Calculated properties

| formula | space group | case | functional | remark | result |
|---|---|---|---|---|---|
| gas-phase reaction Ti(tBu)(OMe)3 → TiH(OMe)3 + Me2C=CH2 | - | - | ωB97M(2)//PBE0-D3(BJ) | not checked against measurements | ΔH_298K for the reaction 107.4 kJ/mol |
| an O vacancy with added 2 H near the interface of amorphous HfO2 on amorphous In3GaZn2O8 | - | 0.5 Å into the amorphous In3GaZn2O8 from interface 1 | HSE06 | one site in one model; a lower structure may be missing; the passivant doesn't stay bonded at the defect; a nearby site is lower; a lower state of another sort isn't counted; includes a wider rearrangement of the stack; not checked against measurements | energy required to remove 2 H as free atoms, with EF at the VBM of amorphous In3GaZn2O8 8.71 eV; binding energy of 2 H relative to free atoms (positive = bound), with the Fermi level at midgap of amorphous In3GaZn2O8 6.45 eV |
| reaction of adsorbed TiI with adsorbed H to give adsorbed Ti and adsorbed HI on the Al-terminated (110) surface of Al3Ti | - | - | rev-vdW-DF2 | this method puts whole depositions too far uphill | energy change of the surface reaction, each species adsorbed on its own 2.19 eV |
| the gas-phase ligand exchange Ir(acac)(cod) + Si2H6 → IrH(cod) + CH3C(O)CHC(CH3)OSiH2SiH3 | - | acac: acetylacetonate, cod: 1,5-cyclooctadiene | PBE0-D3(BJ)//ωB97X-D3(BJ) | not checked against measurements | enthalpy change at 298 K from the separated reactants to the singlet activated complex of step 2 of 2 70.6 kJ/mol |
| gas-phase reaction Cu(hfac)2(OMe2) → Cu(hfac)2 + Me2O | - | hfac: hexafluoroacetylacetonato | ωB97M-V//PBE0-D3(BJ) | this method missed its lab check | bond dissociation enthalpy at 298 K 56.1 kJ/mol; reaction Gibbs free energy at 298 K and 1 bar 13 kJ/mol; reaction Gibbs free energy at 500 K and 1 bar -19 kJ/mol; reaction Gibbs free energy at 700 K and 1 bar -51 kJ/mol |
| amorphous Si3N4 with 4.3 NH2 and 4.3 NH per nm² | - | reaction C5H9O2* + H* → tBuCOOH at a full inhibitor layer of pivalic acid (bound by tBuCOOH + NH2* → C5H9O2* + NH3; 3.4 per nm²), 1.16 nm² cell | transition-state theory on HSE06-D3(BJ)//r2SCAN+rVV10 | r2SCAN+rVV10 missed its lab check on layers' densities and losses; a higher saddle may lie on the way; its edge-sharing tetrahedra may be unusually reactive; one patch of a glass that a learned potential made; the slab has a lower form | Arrhenius activation energy in the forward direction at 250 °C 3.14 eV; log10 of the forward rate coefficient in s⁻¹ at 250 °C -16.7; log10(k_−1/s⁻¹) for the reverse step at 250 °C -0.2 |
| B4C | Cm | Cl on C's site, on the 2a site with 4 B neighbours at a mean 1.56 Å | HSE06 | the carriers may be the host's own; the host's gap may be too narrow | charge-state transition level (0/2-) referenced to the VBM 3.04 eV; charge-state transition level (0/2-) under the CBM 0.75 eV |
| amorphous InGaZnO_x (In/Ga/Zn molar ratio 3/1/1) | - | Ga atom (bonded to 4 O; 3.22 Å from the defect) at an O vacancy holding one H (charge +1; as H on metal; the missing O was bonded to 2 In and 1 Zn; nearest metals In at 1.9 Å, In at 2.2 Å, Zn at 3.0 Å, Ga at 3.2 Å and In at 3.7 Å) | HSE06 on r2SCAN geometries | such values missed their lab check; a learned potential made the glass; includes a lasting rearrangement of the glass | C_Q(⁷¹Ga) -19.5 MHz |
| wurtzite AlN with Ga on 12.5% of the cation sites and Lu on 12.5% of the cation sites | - | stress-free, one quasi-random Al36Ga6Lu6N48 cell | r²SCAN | - | static dielectric constant perpendicular to c at fixed strain 8.67; εzz (static, z ∥ c) at constant strain 10.33 |
| SiH2F(ads) → SiH2(ads) + F(ads) on the Mo(321) surface | - | - | rev-vdW-DF2 | not checked against measurements | energy change of the surface reaction, each species adsorbed on its own -0.35 eV |
| reaction of adsorbed H2 with adsorbed Cl to give adsorbed HCl and adsorbed H on the (110) surface of CoSi2 terminated by both Co and Si | - | - | r2SCAN+rVV10//rev-vdW-DF2 | the same calculation in rev-vdW-DF2 missed its lab check | ΔE‡ from the separately adsorbed reactants 1.33 eV |
| ZrGeTe | P4/nmm, tetragonal | structure optimized with r2SCAN | HSE06 | - | mean Fermi velocity vF 8.45 ×10⁵ m/s |